Formula, Symmetry, Functional, Mean atomic volume [Å³ per atom]
triclinic SnNi8As2, "P-1, no. 2", r2SCAN meta-GGA, 12.2